DFT results

hexagonal niobium diboride (101̄1)/tetragonal silver gallium sulfide (101) junction
functional: r2SCAN+rVV10
shortest distance across: 1.89 Å
interface dipole: -0.01 eV

P6/mmm TaB2(0001) on Fm-3m K2Se(111)
functional: r2SCAN+rVV10
remark: this method failed a lab check: work of separation
work of separation: 0.57 J/m²

crystalline Rh3Ti on amorphous Al2O3 with 4.5 O/nm² between them
functional: DFT (r2SCAN)
remark: a learned potential made the glass
work function of the parted electrode: 5.177 eV
unrelaxed work of separation: 2.932 J/m²

Y₀.₈Ta₀.₂O₁.₇/4H-SiC insulator-semiconductor interface
functional: DFT (r2SCAN)
remark: a learned potential made the glass
insulator density: 5.761 g/cm³
insulator's optical permittivity: 3.906

AlB2-type yttrium disilicide (112̄0)/orthorhombic nickel germanide (101) junction
functional: r2SCAN+rVV10
work of separation: 2.29 J/m²
shortest distance across: 2.19 Å
contact potential: -0.99 eV

ZrNi3 on c-BN(001)
functional: DFT (r2SCAN)
interface energy: 3.34 J/m²

MgGa2 on AlGaN2(000-1)
functional: DFT (r2SCAN)
interface energy: 1.02 J/m²

iridium(111)/X1 oxyorthosilicate-type lanthanum oxyorthosilicate (1̄01) interface
functional: r2SCAN+rVV10 with HSE06 band edges
electron barrier: 3.51 eV